Computed values

r2SCAN ΔSCF gives an O atom (neighbours Zn at 1.94 Å (which has 4 O), Zn at 2.03 Å (3 O), In at 2.11 Å (5 O), Zn at 2.22 Å (5 O); 3.25 Å from the defect) at an O vacancy (charge 0; the missing O was bonded to 3 In and 2 Zn; nearest metals Zn at 1.6 Å, In at 1.9 Å, In at 2.4 Å, Zn at 2.4 Å and In at 2.7 Å) in indium zinc oxide (amorphous, 1 In per 2 Zn) (remark: not checked against measurements; a learned potential made the glass; includes a lasting rearrangement of the glass) a core-electron binding energy shift ΔCEBE of O 1s from the O mean in the defect-free film of -0.39 eV.

rev-vdW-DF2 gives the reaction Ru(Me-amd)2(CO)2* → Ru(Me-amd)(CO)2* + Me-amd* on Ru(10-15) precovered with 5.9 CH3 per nm² (1.69 nm² cell, Me-amd: N,N'-dimethylacetamidinate) (remark: this method missed its lab check on clean surfaces' barriers; the layer rearranges into a higher form than its reference, and a lower one may exist; the search may have missed a lower arrangement of the layer) a forward barrier Ea,fwd, referenced to the adsorbed reactant of 0.12 eV, an Ea,app (from the gas-phase reactant) of -1.90 eV and a ΔΔE_TS (covered − clean, each vs. gas phase) of 3.63 eV.

LAK on r2SCAN geometries predicts that a Zn atom (bonded to 4 O; 2.96 Å from the defect) at an O vacancy (charge 0; the missing O was bonded to 1 Ga and 3 Zn; nearest metals Zn at 1.2 Å, Ga at 1.4 Å, Zn at 3.0 Å, Zn at 3.2 Å and Ga at 3.2 Å) in amorphous In-Ga-Zn oxide (In:Ga:Zn = 1:3:2) (remark: such values missed their lab check; a learned potential made the glass; includes a lasting rearrangement of the glass) has a ⁶⁷Zn NQCC (C_Q) of 38.4 MHz.

PBEsol gives the band of the C-C stretch of CH2 bonded to C and Ru (mixed with the umbrella of CH3 bonded to C; scissor of CH2 bonded to C and Ru; the higher in wavenumber of 2 such; one mode per cell) at the reacting site after the step Ru(dmbd)(CO)3 → Ru(dmbd)(CO)2* + CO (dmbd = 2,3-dimethylbutadiene) on hydroxylated α-Al2O3(0001), with 15.3 bridging OH per nm² (1.4 nm² cell) (remark: such values missed their lab check in r2SCAN+rVV10; the product may have lower forms) a harmonic frequency ω of 1298 cm-1.

RPBE//rev-vdW-DF2 gives the reaction CoCp2(g) + 20 H2O(g) → Co(s) + 10 CO2(g) + 25 H2(g) (remark: this method missed its lab check, putting depositions too far uphill) an E_elec(products) − E_elec(reactants) of 6.63 eV, a reaction Gibbs energy at 200 °C with all gaseous species at partial pressures of 1 bar of -4.52 eV, a reaction Gibbs energy at 300 °C with all gaseous species at partial pressures of 1 bar of -5.95 eV and a reaction Gibbs energy at 400 °C with all gaseous species at partial pressures of 1 bar of -7.45 eV.

PBEsol gives the band of the Al-O stretch of OH bonded to Al and Hf (mixed with the rock of CH2 bonded to Al and C; one mode per cell) at the reacting site after the step O-H* + AlEt3 → O-AlEt2* + C2H6 on OH-covered monoclinic HfO₂(-111) (2.3 terminal OH nm⁻², 2.3 bridging OH nm⁻²) (1.3 nm² surface cell) (remark: not checked against measurements; the product may have lower forms) an out-of-plane IR intensity per cell of 0.0 km/mol.

rev-vdW-DF2 on r2SCAN+rVV10 geometries gives the reaction Al-O + HCl → Al-Cl + H-O of one molecule with one Al-O bond in Al₃O₃N glass (for a single 1.81 Å bond selected for its low transition-state energy, attacked Al coordinated by 4 O and 1 N, leaving O by 3 Al at 102° and 130° to that bond) (remark: the same calculation in r2SCAN+rVV10 missed its lab check on reaction energies; a learned potential made the glass; other bonds change too; the search is unsure in glasses with a metal; the molecule falls apart with no barrier; the attacked bond doesn't fully break) an overall reaction energy from the free gas molecule and guest-free glass to the product (negative if downhill) of 1.17 eV.

r2SCAN on r2SCAN+rVV10 geometries gives 2H-WS₂ (P63/mmc) substitutionally doped with nitrogen to 3.7×10²⁰ cm⁻³ (1% of the sulfur sites) (layered crystal in bulk form, neutral dopant superlattice, r2SCAN+rVV10 cell parameters of the undoped host, SOC excluded) (remark: not checked against measurements) a shift of the lowest VBM sublevel (doped − undoped) of -0.536 eV, a spectral weight of the lowest VBM-derived level of 12 %, a doping-induced shift of the second-lowest sublevel of the split valence band edge of 0.103 eV and a spectral weight (SW) of the second lowest of the levels split from the top of the valence band of 86 %.

ωB97X-D3(BJ) predicts that the gas-phase reaction RuHF₄ + H₂ → RuH₂F₃ + HF (remark: a species has a lower, rearranged form; a species is a high-lying doublet, not what would really form) has a new Ru–H bond length in the first product of 1.53 Å, a Ru-H Mayer BO (bond formed, product 1) of 0.94 and a q_Hirshfeld(Ru) in product 1 of 0.71 e.

r2SCAN+rVV10 on rev-vdW-DF2 geometries predicts that an ordered monolayer of the amine C8H19N (R-NH2 → RNH2*, R = octyl) on bare (100) surface of ZrN (4.77 molecules/nm², 1 per cell) (remark: not checked against measurements) has a SAM formation energy per molecule vs the unfunctionalized surface and gas-phase precursor (negative if exothermic) of -1.59 eV and a bare-surface work function Φ0 of 2.28 eV.

r2SCAN ΔSCF predicts that an O atom (neighbours Zn at 1.98 Å (which has 4 O), In at 2.11 Å (5 O), In at 2.24 Å (5 O), In at 2.26 Å (5 O); 2.55 Å from the defect) at an O vacancy holding one H (charge -1; as H on metal; the missing O was bonded to 1 In, 1 Ga and 2 Zn; nearest metals Ga at 1.8 Å, Zn at 2.1 Å, In at 2.4 Å, Zn at 2.7 Å and Ga at 3.2 Å) in amorphous oxide with a metal composition of In:Ga:Zn = 3:2:1 (remark: not checked against measurements; a learned potential made the glass; it may ionize in a larger cell; metals trap two of the electrons, and in HSE06 such forms are almost never as stable as charge +1; without the cell's charged background, about 0.2 eV higher per unit of positive charge) has a core-electron binding energy shift ΔCEBE of O 1s from the O mean in the defect-free film of 0.03 eV.

HISS predicts that a Si dangling bond (backed by three Si) with added H near the interface of HfO2/SiO2 on Si(001) (0.7 Å inside the Si from interface 4, where its bottom (001) surface meets SiO₂) (remark: one site in one model; shallow levels aren't counted; a lower structure may be missing) has a stable defect charge state q from VBM to CBM of Si of 0.00 e.